Computed values

[CCSD(T)//ωB97X-D3(BJ)] gaseous AlH2(NMe2), name: (dimethylamido)dihydridoaluminium (remark: not checked against measurements): adiabatic ionization energy = 8.21 eV
[harmonic transition-state theory on RPBE//rev-vdW-DF2] SiBrI₂* → SiBrI* + I* on the Si-terminated tetragonal MoSi₂(112) surface (remark: the surface itself rearranges): log₁₀ of the forward rate constant k_f (s⁻¹) at 200 °C = 9.1, log₁₀ of the forward rate constant k_f (s⁻¹) at 300 °C = 9.7, log₁₀ of the forward rate constant k_f (s⁻¹) at 400 °C = 10.1, base-10 logarithm of the per-site reverse rate constant in s⁻¹ at 300 °C and unit coverages = 6.6